Computed values

Ga3AlN4 (P3m1), +0.5% biaxial strain in the (10-10) plane | BLYP+D3 | electron effective mass m*: 0.21 m0
Mg3CdO4 (P3m1), +1.8% [0001]/[11-20] shear strain | PBE | electron effective mass m*: 0.33 m0